DFT results

LiLuNiSn (space group F-43m); r²SCAN; density: 9.020 g/cm³; mean nearest-neighbour (NN) spacing: 2.780 Å; cell parameter a: 6.420 Å; average Sn-site bond length (8 nearest neighbors): 2.780 Å
In5GaSb6 (space group P3m1); DFT-LDA (remark: doubtful: it includes the strain energy of another functional's geometry); enthalpy of formation: -0.1 eV/atom